Simulation summary

Q: What does HSE06 give for Ba2Sr3O(O2)4 (C2/m)?
A: The theoretical band gap is 4.17 eV.

When PbO (α-PbO litharge, tetragonal, P4/nmm) is measured, the band gap is 1.92 eV.
Q: What does G0W0 with spin-orbit coupling give for lead monoxide (PbO) (Aem2)?
A: The theoretical band gap is 2.49 eV.

Q: What does r2SCANh give for Rb4La4HfOsTa6O28 (Cm)?
A: The theoretical band gap is 1.61 eV.

When Zr3N4 (I-43d) is measured, the band gap is 1.6 eV (cubic (c-Zr3N4)).
Q: What does DD-r2SCANH with spin-orbit coupling give for c-zirconium(IV) nitride (I-43d)?
A: The theoretical band gap is 1.50 eV.

Q: What does HSE06 give for YNiF5 (C2/c)?
A: The theoretical band gap is 6.37 eV.

Q: What does HSE06 give for Al2HfSiSe4 (P-3m1)?
A: The theoretical band gap is 0.63 eV.

Q: What does HSE06 give for Pd2ThS4 (I4_1/a)?
A: The theoretical band gap is 1.71 eV.

Task: estimate the HSE06 result for RbCu2NbSe2S2 (Ama2).
Answer: theoretical band gap 2.57 eV